Computed values

formula  space group  theory  remark  alloy formation enthalpy from the C2/m parent compounds Ca₅P₈ and Ca₅As₈ [meV/atom]
Ca₅As₇P  No. 8  rev-vdW-DF2  doubtful: it includes the strain energy of another functional's geometry  -5.945